First-principles data

r2SCAN meta-GGA gives VFe8 (I4/mmm, No. 139) a total magnetic moment per atom of 1.98 μB/atom. r2SCAN meta-GGA predicts that Nb2Cr3Si3 (Amm2, No. 38) has a total magnetic moment per atom of 0.00 μB/atom. r2SCAN+U gives Mn9Fe4O24 (Cm) a total magnetic moment per atom of 0.46 μB/atom. r2SCAN meta-GGA gives Ti6FeAs2 (P-62m, No. 189) a total magnetic moment per atom of 0.00 μB/atom. r2SCAN+rVV10 predicts that C24H24FeN6O2Se2 (P-1, No. 2) has a total magnetic moment per atom of 0.07 μB/atom. r2SCAN+U gives NiFe3Sb2(PO4)6 (R3, No. 146) a total magnetic moment per atom of 0.00 μB/atom. r2SCAN+rVV10 predicts that C8H20Cl2CoN4O4 (P-1, No. 2) has a total magnetic moment per atom of 0.08 μB/atom. r2SCAN+rVV10 predicts that NaY2US6 (R3, No. 146) has a total magnetic moment per atom of 0.10 μB/atom. r2SCAN meta-GGA gives Ba2Cu3ScO6 (P4/mmm, No. 123) a total magnetic moment per atom of 0.00 μB/atom. r2SCAN meta-GGA gives LiO3 (Imm2) a total magnetic moment per atom of 0.00 μB/atom. r2SCAN meta-GGA predicts that SrMn4Sb12 (Im-3, No. 204) has a total magnetic moment per atom of 0.00 μB/atom. r2SCAN+rVV10 predicts that Sr2Rh3Bi4 (Fmmm, No. 69) has a total magnetic moment per atom of 0.08 μB/atom. r2SCAN+U predicts that RaCrF6 (C2/m, No. 12) has a total magnetic moment per atom of 0.25 μB/atom. r2SCAN+U+rVV10 gives RbNa2VCl6 (R3) a total magnetic moment per atom of 0.20 μB/atom. r2SCAN+rVV10 predicts that CeSeCl (P21/c, No. 14) has a total magnetic moment per atom of 0.33 μB/atom. r2SCAN meta-GGA predicts that MgTiAu6 (C2/m, No. 12) has a total magnetic moment per atom of 0.00 μB/atom.